First-principles data

- MnFe6Ni (space group Pmm2): PET-OMat-S (machine-learned potential) wavenumber of the lowest-lying optical phonon at the Brillouin zone centre (negative if imaginary) 97.58 cm⁻¹
- HgK2Se2 (space group #12): GGA-PBEsol wavenumber of the lowest-lying optical phonon at the Brillouin zone centre (negative if imaginary) 12.38 cm⁻¹
- In3Al4AsBi6 (space group #160): PET-OMAD-S (machine-learned potential) wavenumber of the lowest-lying optical phonon at the Brillouin zone centre (negative if imaginary) 18.50 cm⁻¹
- CoSn8 (space group P-62m): PET-OMat-S (machine-learned potential) wavenumber of the lowest-lying optical phonon at the Brillouin zone centre (negative if imaginary) 39.12 cm⁻¹
- Ga6Ca4O12S (space group #217): SevenNet-l3i5+D3(BJ) (machine-learned potential) wavenumber of the lowest-lying optical phonon at the Brillouin zone centre (negative if imaginary) 51.77 cm⁻¹
- Tl2ScLuSe4 (space group #10): PET-OMat-S (machine-learned potential) wavenumber of the lowest-lying optical phonon at the Brillouin zone centre (negative if imaginary) 23.13 cm⁻¹
- Ag2Ni (space group P-3m1): EAM (force field) wavenumber of the lowest-lying optical phonon at the Brillouin zone centre (negative if imaginary) 63.99 cm⁻¹
- Mg3Zn3Se5Te (space group P3m1): PET-OMat-S (machine-learned potential) wavenumber of the lowest-lying optical phonon at the Brillouin zone centre (negative if imaginary) 27.07 cm⁻¹
- Al2B6N5P3 (space group #156): GGA-PBEsol wavenumber of the lowest-lying optical phonon at the Brillouin zone centre (negative if imaginary) 87.69 cm⁻¹, optical reflectance for 589 nm light 23.42 %, refractive index at a wavelength of 589 nm 2.875, imaginary part of the refractive index at 589 nm 0.046, refractive index at a wavelength of 193 nm 3.041, imaginary part of the refractive index at 193 nm 1.524
- Sc6C2N (space group #12): PET-OMat-S (machine-learned potential) wavenumber of the lowest-lying optical phonon at the Brillouin zone centre (negative if imaginary) 161.3 cm⁻¹
- CBrN (space group #107): rVV10 wavenumber of the lowest-lying optical phonon at the Brillouin zone centre (negative if imaginary) 134.8 cm⁻¹
- NaAg2VS3Se (space group Cm): r²SCAN wavenumber of the lowest-lying optical phonon at the Brillouin zone centre (negative if imaginary) 34.28 cm⁻¹